Computed values

The initial uptake of tricarbonyl(trimethylenemethane)ruthenium after the inhibitor pyridine (100 Pa; a layer with a one-molecule gap in each cell wherever it stays) on bare Mo(110) versus amorphous SiO2 with 4.1 OH per nm² (precursor at 10 Pa) was studied in transition-state theory on rev-vdW-DF2//r²SCAN+rVV10 (no better than guessing on published processes) (remark: this method missed its lab check on sticking probabilities; first steps on ideal surfaces, not a film's selectivity; one patch of a glass that a learned potential made; the limits are for a further step that takes 1 s or no time; the reference surface relaxed to a lower form; the slab has a lower form; this approach missed its lab check on selectivity; uptake on Mo(110) is rough), where its lower bound on the orders of magnitude by which uptake is faster on Mo(110) than on SiO2 at 250 °C equals -4.1, its lower bound on the orders of magnitude by which uptake is faster on Mo(110) than on SiO2 at 350 °C equals -3.7, its upper limit of log10(R_Mo(110)/R_SiO2) for uptake at 250 °C equals -1.7 and its upper limit of log10(R_Mo(110)/R_SiO2) for uptake at 350 °C equals 0.4.